Simulation summary

r²SCAN+U predicts that BaCu2Si2O7 [Pnma] has an average spin moment per Cu atom including induced moments of 1 μB.
r2SCAN predicts that HoZnIn [P63/mmc] has a formation energy of -0.5 eV/atom.